Calculated properties

| crystal | case | functional | remark | result |
|---|---|---|---|---|
| Ni(tmeda)Cl2 adsorbed on Ni/Si-terminated NiSi(111) precovered with 5.2 Cl per nm² | 1.54 nm² cell, tmeda: tetramethylethylenediamine | optB88-vdW//rev-vdW-DF2 | the same calculation in rev-vdW-DF2 missed its lab check on clean surfaces; the layer rearranges into a higher form than its reference, and a lower one may exist; the search may have missed a lower arrangement of the layer | adsorption energy (negative if bound) -1.41 eV |
| HNMe2 adsorbed on fluorinated MgO(111), with 13.1 bridging F per nm² | coverage 1.09 per nm², intact | RPBE-D3//r²SCAN+rVV10 | not checked against measurements | adsorption energy (negative if bound) -0.32 eV |
| octafluorocyclobutane adsorbed on bare monoclinic HfO2(001) | molecularly adsorbed at 0.95 per nm² | r²SCAN+rVV10 | not checked against measurements; the surface is metastable, as it has a lower form; a bond of the surface opens | adsorption energy (negative if bound) -0.88 eV |
| SiMe3(NMe2) adsorbed on GaN(0001), with three Cl for every four top Ga atoms | coverage 0.95 per nm², intact | rev-vdW-DF2//r²SCAN+rVV10 | not checked against measurements; the gap nearly closes, so it's sensitive to the cell and method; the slab has an unscreened polarization field | adsorption energy (negative if bound) -0.46 eV |
| O3 adsorbed on hydroxylated α-Al2O3(1-102), with 4.1 terminal OH and 4.1 bridging OH per nm² | coverage 0.82 per nm², intact | rev-vdW-DF2//r²SCAN+rVV10 | not checked against measurements | adsorption energy (negative if bound) -0.90 eV |
| Rh(hfac)(CO)2 adsorbed on Rh(211) precovered with 5.6 CO per nm² | 1.78 nm² cell, hfac: hexafluoroacetylacetonate | RPBE//rev-vdW-DF2 | the same calculation in rev-vdW-DF2 missed its lab check on clean surfaces | adsorption energy (negative if bound) 1.40 eV |
| CH$_{3}$ adsorbed on Ru(0001) precovered with 2,4-dimethylpentadienyl at 1.3 per nm² | 1.59 nm² cell, dmpd: 2,4-dimethylpentadienyl | optB88-vdW//rev-vdW-DF2 | the same calculation in rev-vdW-DF2 missed its lab check on clean surfaces | adsorption energy (negative if bound) -2.19 eV |
| SiH2(NEt2)2 adsorbed on Ge(100)-(2×1), with one H on each dimer atom | coverage 0.39 per nm², intact | HSE06-D3//r²SCAN+rVV10 | not checked against measurements | adsorption energy (negative if bound) -0.80 eV |
| CH$_{3}$CH$_{2}$I adsorbed on Cl-precovered Ir(111) with 7.8 Cl atoms per nm² | 1.03 nm² of surface per periodic cell | r²SCAN+rVV10//rev-vdW-DF2 | the same calculation in rev-vdW-DF2 missed its lab check on clean surfaces; the search may have missed a lower arrangement of the layer | adsorption energy (negative if bound) -0.60 eV; change in adsorption energy from the clean surface (positive if weaker) 0.82 eV |
| adsorbed Si$_{3}$H$_{8}$ on the Si-terminated (110) surface of Mo$_{3}$Si at a preadsorbed Si coverage of 8.9 atoms nm⁻² | 1.35 nm² of surface per periodic cell | optB88-vdW//rev-vdW-DF2 | the same calculation in rev-vdW-DF2 missed its lab check on clean surfaces | adsorption energy (negative if bound) -0.71 eV |
| CH$_{3}$ on Mo(110) in the presence of preadsorbed acac (2.3 ligands/nm²) | 1.75 nm² cell, acac: acetylacetonate | RPBE//rev-vdW-DF2 | the same calculation in rev-vdW-DF2 missed its lab check on clean surfaces; the layer has a lower arrangement that the search missed | adsorption energy (negative if bound) -1.79 eV |
| CH$_{3}$CCH adsorbed on RuAl(110) exposing both Al and Ru atoms | - | rev-vdW-DF2 | this method missed its lab check | adsorption energy (negative if bound) -3.05 eV; formation energy (against CH4(g) and H2(g)) 1.79 eV |
| NbI5 adsorbed on Si-terminated NbSi2(10-12) precovered with 6.5 CH3 per nm² | 1.53 nm² cell | rev-vdW-DF2 | this method missed its lab check on clean surfaces; the surface itself rearranges; includes a transfer of charge that depends on the cell, and is probably overstated; may include a further rebuilding of the surface | adsorption energy (negative if bound) -1.16 eV |
| CH$_{4}$ adsorbed on H-terminated diamond(111) (one H per surface C) | molecularly adsorbed at 1.14 per nm² | r²SCAN+rVV10 | not checked against measurements | adsorption energy (negative if bound) -0.12 eV |